DFT results

Sb_{Se} (next to 4 Hg) in Hg2Mg3Se5 (I-4m2, tetragonal) (on 1 of 25 sublattice sites) was studied in rVV10 (remark: doubtful: it includes the strain energy of another functional's geometry), where its substitution energy equals 1.25 eV.
HfN2Zr (P-6m2, hexagonal) was studied in DFT (PBEsol), where its density of states within about 0.4 eV of the Fermi level equals 0.255 states/eV per atom.
Within PET-OMAD-S (machine-learned potential), a (100)-oriented IrPtSi2Zr2 surface (Pmn21, orthorhombic) (t_film = 3.9 Å) is found to have a surface energy of 2.35 J/m².
A (10-10) film of Sc6MnAs2 (about 12 Å thick (on the ordered crystal's own axes), with La for the outermost Sc) was studied in hybrid DFT (HSE06), where its density of states within about 0.2 eV of the Fermi level equals 0.313 states/eV per atom, its spin polarisation near the Fermi level equals 27.55 % and its largest spin moment on one atom equals 3.428 μB.
AuFe2Pd3 (P4/mmm, tetragonal) was studied in DFT (r2SCAN), where its formation energy equals -0.14 eV per atom.
Within HSE03, a (110) film of GaO (about 9 Å thick, with In for the outermost Ga) (remark: doubtful: this k-mesh is coarse for a metal) is found to have a work function of 4.79 eV.
BIn2LaRu2 (P4/mmm, tetragonal) was studied in DFT (PBEsol), where its density of states within about 0.4 eV of the Fermi level equals 0.442 states/eV per atom.
a (311)-oriented fluorite-type platinum dialuminide surface (Fm-3m, cubic) (t_film = 14.2 Å) was studied in DFT (r2SCAN), where its mean distance to the nearest neighbour equals 2.506 Å, its distance between the film's outermost nuclei equals 13.06 Å and its shortest distance between two atoms equals 2.441 Å.